Calculated properties

| Compound | Space group | System | Theory | Electron affinity [eV] |
|---|---|---|---|---|
| (10-10) AlIn5As6 surface | P31m | slab thickness = 19.1 Å | mTASK | 3.47 |
| ZrLu2O5 | - | (001) film, approximately 11 Å thick, indexed in the unit cell of the ordered structure | hybrid DFT (HSE06) | 1.08 |